{"compound": "RbMgSbBr6", "space_group": "P312", "system": "(11-20) surface, 10.6 Å film", "method": "HSEsol", "computed Eg (direct) [eV]": 3.620}
{"compound": "Al3Ga4N7", "space_group": "R3m, #160", "system": "C incorporated on the N sublattice (C_N) (site 7 of 7), with 4.76% carbon", "method": "r²SCAN", "a [angstrom]": 3.145, "unit cell dimension c [angstrom]": 54.20, "avg. dopant–NN distance (4 neighbors) [angstrom]": 1.952, "change in cell volume per atom [%]": 0.525}